| Compound | Case | Functional | Remark | ¹⁷O QCC (C_Q) [MHz] | EFG asymmetry parameter η |
|---|---|---|---|---|---|
| reduced-density amorphous InGaZnO4 (ρ = 5.24 g cm⁻³) | O atom (bonded to 3 In; to 4 In without the defect; 3.73 Å from the defect) at interstitial H (charge -1; as a hydroxyl; nearest metals Zn at 2.4 Å, Zn at 2.4 Å, Ga at 2.6 Å, In at 2.9 Å and In at 3.5 Å) | r²SCAN | such values missed their lab check; a learned potential made the glass; it may ionize in a larger cell; metals trap two of the electrons, and in HSE06 such forms are almost never as stable as charge +1 | 4.88 | 0.76 |